B on the C site (site 3 of 3) in rhombohedral Hf3ZrC3N (space group R3m) (1 of 12 replaced) was studied in PBEsol, where its average DOS within approximately ±0.4 eV of the Fermi level equals 0.166 states/eV per atom.

A neutral Cu-on-In antisite defect in 2H-CuInO2 (space group P6_3/mmc) (supercell size: 32 atoms) was studied in PBE, where its net spin magnetization integrated over the cell equals 1.999 μB and its maximum site-projected spin moment equals 0.715 μB.